Computed values

gallium arsenide, copper–gallium complex (Cu_Ga–Ga_As), charge -2, atom: As with 1 Cu at 2.33 Å and 3 Ga at 2.43 to 2.45 Å, 2.3 Å from the defect | PBEsol ΔSCF on r²SCAN geometries (remark: such values missed their lab check; one k-point can split like atoms by about 0.3 eV) | As 3d BE shift vs. pristine crystal: -0.72 eV
cubic boron arsenide (F-43m), arsenic–arsenic complex (As_B–As_B), charge 0, atom: As with 2 B at 1.97 Å and 4 As at 2.39 to 2.79 Å, bonded to the defect's own As | HSE06 ΔSCF on r²SCAN geometries (remark: such values missed their lab check; one k-point can split like atoms by about 0.3 eV; less sure, as charge may have moved towards the hole) | As 3d BE shift vs. pristine crystal: -1.56 eV
CuAu-I ordered GaInAs2, sulfur–zinc complex (S_As–Zn_Ga), In and Ga in alternate (001) planes (the real alloy is mostly random), charge 0, atom: As with 1 Ga at 2.46 Å, 1 Zn at 2.46 Å and 2 In at 2.60 Å, 2.5 Å from the defect | HSE06 ΔSCF on r²SCAN geometries (remark: such values missed their lab check; one k-point can split like atoms by about 0.3 eV) | As 3d BE shift vs. pristine crystal: -0.26 eV